First-principles data

## bare W(110) versus amorphous SiO2 with 4.1 OH per nm², initial uptake of bis(2,4-dimethylpentadienyl)ruthenium with no inhibitor, precursor at 10 Pa
transition-state theory on rev-vdW-DF2//r²SCAN+rVV10 (no better than guessing on published processes) results
remark: this method missed its lab check on sticking probabilities; first steps on ideal surfaces, not a film's selectivity; one patch of a glass that a learned potential made; the slab has a lower form; this approach missed its lab check on selectivity; uptake on SiO2 is rough; uptake on W(110) may be too high
orders of magnitude by which uptake on W(110) is faster than on SiO$_{2}$ at 150 °C: 9.5
orders of magnitude by which uptake on W(110) is faster than on SiO$_{2}$ at 250 °C: 8.4
orders of magnitude by which uptake on W(110) is faster than on SiO$_{2}$ at 350 °C: 7.9